| Compound | System | Theory | Remark | Result |
|---|---|---|---|---|
| amorphous InGaZnO4 | In atom (bonded to 6 O; to 5 O without the defect; 3.92 Å from the defect) at an O vacancy (charge +2; the missing O was bonded to 1 In and 3 Zn; nearest metals Zn at 2.0 Å, In at 2.2 Å, Zn at 2.4 Å, Zn at 2.7 Å and Zn at 3.3 Å) | LAK on r2SCAN geometries | such values missed their lab check, which had only other elements; a learned potential made the glass; includes a lasting rearrangement of the glass | ¹¹⁵In quadrupolar coupling constant C_Q 217 MHz |
| amorphous In-Ga-Zn oxide (In:Ga:Zn = 2:1:1) | In atom (bonded to 5 O at 2.02 to 2.27 Å), defect-free, quenched sample 4 | r2SCAN with semicore states | such values missed their lab check, which had only other elements; a learned potential made the glass | ¹¹⁵In quadrupolar coupling constant C_Q -203 MHz |
| amorphous In-Zn oxide (In:Zn = 5:1) | In atom (bonded to 5 O; 3.66 Å from the defect) at an O vacancy (charge 0; the missing O was bonded to 4 In; nearest metals In at 1.8 Å, In at 2.0 Å, In at 2.8 Å, In at 2.8 Å and In at 3.7 Å) | HSE06 on r2SCAN geometries | such values missed their lab check, which had only other elements; a learned potential made the glass; the structure isn't a minimum in HSE06; it may ionize in a larger cell; includes a lasting rearrangement of the glass | ¹¹⁵In quadrupolar coupling constant C_Q -158 MHz |
| In-Zn-O in the amorphous phase (In:Zn at. ratio 1:1) | In atom (bonded to 5 O at 2.07 to 2.18 Å), defect-free, quenched sample 1 | DFT (r2SCAN) | such values missed their lab check, which had only other elements; a learned potential made the glass | ¹¹⁵In quadrupolar coupling constant C_Q 91 MHz; asymmetry parameter of the nuclear quadrupole interaction 0.63 |